| Crystal | Space group | System | Theory | Atomic volume [Å³/atom] |
|---|---|---|---|---|
| Au5 Ba3 Mg1 | Pmmn, No. 59 | - | r²SCAN | 28.9 |
| Hf3 P2 Se1 Si3 Zr3 | Cmcm, No. 63 | - | r²SCAN | 18.1 |
| Cs12Bi3CuO11 | P1 | - | r²SCAN+rVV10 | 27.5 |
| Al19 H1 Li9 Ni8 | Cm, No. 8 | without spin polarization | r²SCAN | 12.5 |
| O32 Ti13 W2 | C2, No. 5 | - | r²SCAN+rVV10 | 11.5 |
| B16 Pu1 Y7 | P6/mmm, No. 191 | - | r²SCAN | 12.2 |
| Ca7YCr7SiO32 | I222 | - | r²SCAN+U | 13.5 |
| Al2 As4 Ge1 Mg1 | I-4, No. 82 | - | r²SCAN+rVV10 | 23.5 |
| Al1 Ir1 O8 Ta2 | Cmm2, No. 35 | - | PBE0 | 10.7 |
| Ca1 Hg5 S8 Zn2 | P-42m, No. 111 | - | r²SCAN | 24.7 |
| pyrite-type zinc peroxide | - | - | HSE | 9.7 |
| Ca1 F10 Sr1 Y2 | I4/mmm, No. 139 | - | r²SCAN+rVV10 | 13.3 |